First-principles data

compound, symmetry, theory, remark, result
Ir10NiPt, I4/mmm, SevenNet-0 (machine-learned potential), -, "G_H 68.02 GPa; polycrystalline Young's modulus (Hill) 191.1 GPa; highest zone-center phonon frequency of the computed cell 179.1 1/cm; energy of mixing ΔE_mix (reference states: Ir₅Pt and Ir₅Ni, both in space group P4/mmm) -6.228 meV atom⁻¹; Poisson's ratio (Hill) 0.404; speed of sound (longitudinal, polycrystalline) 4.510 km s⁻¹"
Ba1 Se1 Sr1 Te1, "R3m, #160", PET-OMat-S+D3(BJ) (machine-learned potential), -, G_H 21.03 GPa; polycrystalline Young's modulus (Hill) 53.04 GPa; elastic stiffness constant C11 62.67 GPa; elastic stiffness constant C12 18.90 GPa; elastic stiffness constant C13 28.53 GPa; elastic stiffness constant C33 55.95 GPa
TiRuTe, F-43m, DFT-PBEsol, -, G_H 57.84 GPa; polycrystalline Young's modulus (Hill) 155.2 GPa; elastic stiffness constant C11 243.0 GPa; elastic stiffness constant C12 123.9 GPa; elastic stiffness constant C44 56.71 GPa
Y2VAsO8, I-4m2, DFT-r2SCAN, -, "G_H 56.38 GPa; polycrystalline Young's modulus (Hill) 149.2 GPa; highest zone-center phonon frequency of the computed cell 913.3 1/cm; energy of mixing ΔE_mix (reference states: YVO₄ and YAsO₄, both in space group I41/amd) -0.228 meV atom⁻¹; Poisson's ratio (Hill) 0.323; speed of sound (longitudinal, polycrystalline) 6.918 km s⁻¹"
Ba2 F1 H1 I2, "P4̄m2, #115", DFT-PBEsol, -, G_H 17.64 GPa; polycrystalline Young's modulus (Hill) 44.79 GPa; elastic stiffness constant C11 58.57 GPa; elastic stiffness constant C12 24.15 GPa; elastic stiffness constant C13 24.37 GPa
Ba2 Ga1 Hg3, "Pmm2, #25", DFT-r2SCAN, -, "G_H 11.62 GPa; polycrystalline Young's modulus (Hill) 30.95 GPa; Poisson's ratio (Hill) 0.332; speed of sound (longitudinal, polycrystalline) 2.344 km s⁻¹; transverse sound velocity v_t of the polycrystalline aggregate 1.177 km s⁻¹; Debye temperature derived from elastic moduli 124.8 K"
O6 Pb1 Sn1 Ti2, "I4mm, #107", PET-OMAD-S (machine-learned potential), -, "G_H 38.94 GPa; polycrystalline Young's modulus (Hill) 98.53 GPa; highest zone-center phonon frequency of the computed cell 810.0 1/cm; energy of mixing ΔE_mix (reference states: PbTiO₃ and SnTiO₃, both in space group P4mm) -1.921 meV atom⁻¹; Poisson's ratio (Hill) 0.265; speed of sound (longitudinal, polycrystalline) 4.269 km s⁻¹"
Cu1 Ga1 Ni1 Sr1, "R3m, #160", PET-OMat-S (machine-learned potential), -, G_H 26.14 GPa; polycrystalline Young's modulus (Hill) 68.36 GPa; elastic stiffness constant C11 137.8 GPa; elastic stiffness constant C12 63.30 GPa; elastic stiffness constant C13 17.72 GPa; elastic stiffness constant C33 88.40 GPa
strontium orthosilicate (Sr₂SiO₄), "I4/mmm, #139", SevenNet-l3i5 (machine-learned potential), -, G_H 71.51 GPa; polycrystalline Young's modulus (Hill) 181.4 GPa; elastic stiffness constant C11 191.0 GPa; elastic stiffness constant C12 89.71 GPa; elastic stiffness constant C13 95.30 GPa; elastic stiffness constant C33 238.3 GPa
Cs1 Li1 O4 Se1, "F4̄3m, #216", DFT-PBEsol, -, G_H 14.15 GPa; polycrystalline Young's modulus (Hill) 37.58 GPa; elastic stiffness constant C11 46.89 GPa; elastic stiffness constant C12 31.06 GPa; elastic stiffness constant C44 20.88 GPa
Cu8 Mn1, "I4/mmm, #139", MACE-MPA-0 (machine-learned potential), not the ground state, G_H 47.30 GPa; polycrystalline Young's modulus (Hill) 126.4 GPa; elastic stiffness constant C11 213.8 GPa; elastic stiffness constant C12 60.73 GPa; elastic stiffness constant C13 114.8 GPa; elastic stiffness constant C33 149.5 GPa
T2-MgAl₂C₂, -, DFT-r2SCAN, -, G_H 101.8 GPa; polycrystalline Young's modulus (Hill) 247.5 GPa; elastic stiffness constant C11 360.9 GPa; elastic stiffness constant C12 88.26 GPa; elastic stiffness constant C13 47.54 GPa
Au1 Hf1 Sc2, "P4/mmm, #123", PET-OMat-S (machine-learned potential), -, G_H 36.26 GPa; polycrystalline Young's modulus (Hill) 94.83 GPa; elastic stiffness constant C11 129.1 GPa; elastic stiffness constant C12 53.29 GPa; elastic stiffness constant C13 70.30 GPa; elastic stiffness constant C33 96.42 GPa
Au5 Y1, "P4/mmm, #123", PET-OMAD-S (machine-learned potential), -, G_H 28.75 GPa; polycrystalline Young's modulus (Hill) 80.30 GPa; elastic stiffness constant C11 140.3 GPa; elastic stiffness constant C12 119.4 GPa; elastic stiffness constant C13 117.7 GPa; elastic stiffness constant C33 184.8 GPa
Cs1 Nb1 S2, "P6̄m2, #187", DFT-PBEsol, -, G_H 47.57 GPa; polycrystalline Young's modulus (Hill) 118.0 GPa; elastic stiffness constant C11 140.1 GPa; elastic stiffness constant C12 49.68 GPa; elastic stiffness constant C13 30.61 GPa; elastic stiffness constant C33 180.5 GPa
La1 Sc1 Te1, "P4/nmm, #129", DFT-PBEsol, -, G_H 32.15 GPa; polycrystalline Young's modulus (Hill) 83.45 GPa; elastic stiffness constant C11 100.3 GPa; elastic stiffness constant C12 71.62 GPa; elastic stiffness constant C13 37.80 GPa; elastic stiffness constant C33 124.8 GPa